Calculated properties

1. bare TiN(100), reaction Mo(CO)6 → Mo(CO)5* + CO* at a full inhibitor layer of pivalic acid (bound by tBuCOOH → C5H9O2* + ½ H2; 3.9 per nm²), less one molecule per cell,, 1.78 nm² cell: r²SCAN+rVV10 (remark: not checked against measurements; its electronic state is in doubt) transition-state energy relative to the adsorbed state 2.63 eV, reaction energy to the adsorbed products, relative to the separated reactants 0.21 eV
2. clean (111) facet of Cu, reaction C5H7N2* + H2O → IMe + OH* at a full inhibitor layer of 1,3-dimethylimidazol-2-ylidene (bound by IMe → C5H7N2* + ½ H2; 3.4 per nm²), 1.48 nm² cell: optB88-vdW//r²SCAN+rVV10 (remark: r2SCAN+rVV10 missed its lab check on layers' densities and losses) transition-state energy relative to the adsorbed state 0.91 eV, transition-state energy relative to the separated reactants 0.43 eV, reaction energy to the adsorbed products, relative to the separated reactants -0.52 eV, reaction energy from the separated reactants to the separated products 0.54 eV, by-product desorption energy 1.05 eV